Simulation summary

eulytine (bismuth orthosilicate); r2SCAN meta-GGA; net magnetization: 0.0 Bohr magnetons per atom
Hg₄BeSe₅ [I4̄]; r2SCAN+rVV10; net magnetization: 0.0 Bohr magnetons per atom
HfTi₂Mo₃Si₁₂ [C222]; r2SCAN meta-GGA; net magnetization: 0.0 Bohr magnetons per atom
Gd2W3O12 [P213]; HSE06 hybrid DFT (remark: the magnetic order is undecided); net magnetization: 0.0 Bohr magnetons per atom